Computed values

compound; symmetry; system; functional; remark; result
LuPt; Pnma; r2SCAN structure, axes b < c < a; LAK + Boltzmann transport with a constant relaxation time; "the same calculation in r2SCAN missed its lab check on Hall coefficients for a constant mean free path; a component's sign depends on the scattering that is assumed"; "ordinary weak-field Hall coefficient at 295 K (negative if electron-like) (field along a) 0.564 ×10⁻¹⁰ m³/C; ordinary weak-field Hall coefficient at 295 K (negative if electron-like) (field along b) 0.668 ×10⁻¹⁰ m³/C; ordinary weak-field Hall coefficient at 295 K (negative if electron-like) (field along c) 1.80 ×10⁻¹⁰ m³/C; ordinary weak-field Hall coefficient at 295 K (negative if electron-like) (averaged over directions) 1.01 ×10⁻¹⁰ m³/C"
KNb4O6; P4/mmm; r2SCAN structure; HSE06 + Boltzmann transport with a constant mean free path; the same calculation in r2SCAN missed its lab check; "ordinary weak-field Hall coefficient at 295 K (negative if electron-like) (field along a) 0.859 ×10⁻¹⁰ m³/C; ordinary weak-field Hall coefficient at 295 K (negative if electron-like) (field along c) 6.20 ×10⁻¹⁰ m³/C; ordinary weak-field Hall coefficient at 295 K (negative if electron-like) (averaged over directions) 2.64 ×10⁻¹⁰ m³/C"
LiRhAl2; #225; r2SCAN-optimized geometry; HSE06 + Boltzmann transport with a constant relaxation time; the same calculation in r2SCAN missed its lab check on Hall coefficients for a constant mean free path; ordinary weak-field Hall coefficient at 295 K (negative if electron-like) 0.703 ×10⁻¹⁰ m³/C
Sc3MgRu2; P4/mmm; r2SCAN structure; HSE06 + Boltzmann transport with a constant mean free path; the same calculation in r2SCAN missed its lab check; "ordinary weak-field Hall coefficient at 295 K (negative if electron-like) (field along a) 4.96 ×10⁻¹⁰ m³/C; ordinary weak-field Hall coefficient at 295 K (negative if electron-like) (field along c) -0.275 ×10⁻¹⁰ m³/C; ordinary weak-field Hall coefficient at 295 K (negative if electron-like) (averaged over directions) 3.21 ×10⁻¹⁰ m³/C"
ZrBi2; #58; geometry optimized at the r²SCAN level, axis convention c < a < b; HSE06 + Boltzmann transport with a constant mean free path; "the same calculation in r2SCAN missed its lab check; without dispersion, so weakly bound layers or chains may lie too far apart; the mean Hall coefficient's sign depends on the scattering that is assumed; so anisotropic that a polycrystal's value can lie far from the mean"; "ordinary weak-field Hall coefficient at 295 K (negative if electron-like) (field along a) 46.0 ×10⁻¹⁰ m³/C; ordinary weak-field Hall coefficient at 295 K (negative if electron-like) (field along b) 11.0 ×10⁻¹⁰ m³/C; ordinary weak-field Hall coefficient at 295 K (negative if electron-like) (field along c) -4.40 ×10⁻¹⁰ m³/C; ordinary weak-field Hall coefficient at 295 K (negative if electron-like) (averaged over directions) 17.5 ×10⁻¹⁰ m³/C"
YCoIn5; P4/mmm; r2SCAN structure; r2SCAN + SOC + Boltzmann transport with a constant relaxation time; the same calculation in r2SCAN missed its lab check on Hall coefficients for a constant mean free path; "ordinary weak-field Hall coefficient at 295 K (negative if electron-like) (field along a) 2.03 ×10⁻¹⁰ m³/C; ordinary weak-field Hall coefficient at 295 K (negative if electron-like) (field along c) -3.69 ×10⁻¹⁰ m³/C; ordinary weak-field Hall coefficient at 295 K (negative if electron-like) (averaged over directions) 0.123 ×10⁻¹⁰ m³/C"
ScPd; Pm-3m; r2SCAN structure; LAK + Boltzmann transport with a constant mean free path; the same calculation in r2SCAN missed its lab check; ordinary weak-field Hall coefficient at 295 K (negative if electron-like) -0.400 ×10⁻¹⁰ m³/C
CaPdSi; #14; r²SCAN meta-GGA geometry, axes labelled c, a, b from longest to shortest; PBEsol + Boltzmann transport with a constant mean free path; "the same calculation in r2SCAN missed its lab check; a component's sign depends on the scattering that is assumed"; ordinary weak-field Hall coefficient at 295 K (negative if electron-like) (averaged over directions) 0.441 ×10⁻¹⁰ m³/C
LiCaSn; P-6m2; r2SCAN structure; PBEsol + Boltzmann transport with a constant mean free path; the same calculation in r2SCAN missed its lab check; "ordinary weak-field Hall coefficient at 295 K (negative if electron-like) (field along a) 15.2 ×10⁻¹⁰ m³/C; ordinary weak-field Hall coefficient at 295 K (negative if electron-like) (field along c) 14.9 ×10⁻¹⁰ m³/C; ordinary weak-field Hall coefficient at 295 K (negative if electron-like) (averaged over directions) 15.1 ×10⁻¹⁰ m³/C"
Li2PdSb; #216; r2SCAN-optimized geometry; HSE06 + Boltzmann transport with a constant relaxation time; the same calculation in r2SCAN missed its lab check on Hall coefficients for a constant mean free path; ordinary weak-field Hall coefficient at 295 K (negative if electron-like) 2.19 ×10⁻¹⁰ m³/C
hunchunite (Au2Pb); -; r2SCAN-optimized geometry; HSE06 + Boltzmann transport with a constant relaxation time; the same calculation in r2SCAN missed its lab check on Hall coefficients for a constant mean free path; ordinary weak-field Hall coefficient at 295 K (negative if electron-like) -13.1 ×10⁻¹⁰ m³/C
LuPt2Si; #62; DFT structure at the r2SCAN level, a axis longest and c shortest; LAK + Boltzmann transport with a constant relaxation time; the same calculation in r2SCAN missed its lab check on Hall coefficients for a constant mean free path; "ordinary weak-field Hall coefficient at 295 K (negative if electron-like) (field along a) -3.73 ×10⁻¹⁰ m³/C; ordinary weak-field Hall coefficient at 295 K (negative if electron-like) (field along b) -3.35 ×10⁻¹⁰ m³/C; ordinary weak-field Hall coefficient at 295 K (negative if electron-like) (field along c) -1.36 ×10⁻¹⁰ m³/C; ordinary weak-field Hall coefficient at 295 K (negative if electron-like) (averaged over directions) -2.81 ×10⁻¹⁰ m³/C"